Computed values

r2SCAN+rVV10 predicts that Li3MgBiTe [R3m] has a net moment of 0.00 μB per atom.
r2SCAN+rVV10 gives W3S7 [#185] a net moment of 0.00 μB per atom.
r2SCAN predicts that LaRhAl4Si2 [P4/mmm] has a net moment of 0.00 μB per atom.
r2SCAN+U predicts that Ti2WO6 [#65] has a net moment of 0.00 μB per atom.
r2SCAN predicts that Sn2C [#12] has a net moment of 0.00 μB per atom.
r2SCAN+U gives FeAlCr2O6 [R3] a net moment of 0.00 μB per atom.
r2SCAN+rVV10 gives Bi2CrS4 [#143] (remark: the magnetic order is undecided) a net moment of 0.00 μB per atom.
r2SCAN gives Mn2Fe3 [#67] (remark: the magnetic order is undecided) a net moment of 0.00 μB per atom.